Within HSE06, a Sc3PdAg2(110) slab in P4/mmm (9.4 Å film) is found to have a density of states within about 0.2 eV of the Fermi energy of 0.714 states/eV per atom. Ca3Zn9In2Ga in Fmm2 was studied in optB88-vdW, where its density of states within about 0.4 eV of the Fermi energy equals 0.413 states/eV per atom. BaCaPtAl in R3m was studied in PET-MAD-S 1.6 (machine-learned potential), where its polycrystalline shear modulus in the Voigt-Reuss-Hill approximation equals 15.22 GPa, its VRH-averaged elastic modulus E equals 39.60 GPa, its single-crystal elastic constant C11 equals 64.96 GPa, its single-crystal elastic constant C12 equals 30.07 GPa, its single-crystal elastic constant C13 equals 17.71 GPa and its single-crystal elastic constant C33 equals 45.88 GPa. VMnRuCo in F-43m was studied in PBEsol, where its lattice parameter a equals 5.812 Å. Within r2SCAN, Mg2In7 in P-31m is found to have a calculated bandgap energy of 0.0 eV. The neutral magnesium self-interstitial in MgCd2SnO4 in Amm2 (32-atom cell, from the pure elements) was studied in HSE06+D3(BJ) (remark: doubtful: it includes the strain energy of another functional's geometry), where its E_f equals -0.4 eV. a CsBeF3(001) slab in P2_12_12_1 (6.5 Å film) was studied in HSE06 (remark: doubtful: it includes the strain energy of another functional's geometry), where its γ_surf equals 0.1 J/m². ZrTi2Pd3GeSi2 in Cm was studied in r2SCAN, where its directional harmonic mean hole mass ⟨1/m_h*⟩⁻¹ equals 0.725 m₀, its median energy of optical excitations equals 2.775 eV and its E_mix (ref. Ti3Pd3GeSi2 and Zr3Pd3GeSi2, both Imm2) equals 11.27 meV per atom. TaWS3Se in Pm was studied in rVV10 (remark: without LO-TO splitting), where its highest-frequency Γ mode without LO–TO splitting equals 378 cm^-1. YbPt3 in Pm-3m was studied in PET-OMat-S (machine-learned potential), where its E_f equals -1.1 eV atom⁻¹. Within HISS+SOC, a PbAl2ZrO6(11-20) slab in P-3m1 (6.9 Å film) is found to have an E_vac − E_VBM of 5.5 eV. Within HSE06, a Zr2TiRuN4(010) slab in P2_1/m (8.0 Å film) is found to have a calculated bandgap energy of 0.0 eV. PtCu3 in Pm-3m was studied in r2SCAN, where its average volume per atom equals 13 Å³/atom. Y5TeSe5 in C2/m was studied in r2SCAN, where its lattice parameter a equals 12.98 Å, its cell length b equals 5.831 Å, its unit-cell parameter c equals 8.240 Å, its D_calc equals 5.415 g cm⁻³, its average nearest-neighbor distance ⟨d_NN⟩ equals 2.863 Å and its conventional unit cell angle β equals 108.1 deg. Within HISS, a LaAu2GaSi(100) slab in P4/nmm (6.5 Å film) is found to have a calculated bandgap energy of 0.0 eV. Within r2SCAN, Ba2Zn2Al in C2/m is found to have a density of states within about 0.2 eV of the Fermi energy of 0.764 states/eV per atom.